a free-standing (100) film of 6 cation layers cut from rutile (P42/mnm) SnO2, 2×1 cell, with 1 × (O added as a peroxide) on each face per 30 Å² cell by r2SCAN+rVV10 (remark: not checked against measurements; rough) -> triplet energy relative to the singlet 2.6 eV